According to r²SCAN+rVV10, Si2Cl6 on the Si0.5Ge0.5(100) surface bearing OH on Si and H on Ge of every dimer in the alternate-side configuration (undissociated, 0.82 molecules/nm²) (remark: one random arrangement of the alloy) has a min. nonbonded d(Si···O), Si in adsorbate, O in surface of 2.92 Å, a largest change in silicon-silicon bond length on adsorption of 0.029 Å and a largest adsorption-induced change in Si-Cl bond length of 0.015 Å.